Computed values

V2RuIrRh8 in C2/m / rev-vdW-DF2 (remark: doubtful: it includes the strain energy of another functional's geometry) / energy of formation -0.26 eV/atom
Ir4Mn in I4/m / SevenNet-l3i5 (machine-learned potential) (remark: not the ground state) / energy of formation -0.13 eV/atom
ZrCuGa in P-6m2 / r²SCAN+D3(BJ)-ATM (remark: doubtful: it includes the strain energy of another functional's geometry) / energy of formation -0.52 eV/atom
Cd3Hg6S4Te6Zn in Pm / PET-OMat-S+D3(BJ) (machine-learned potential) / energy of formation -0.26 eV/atom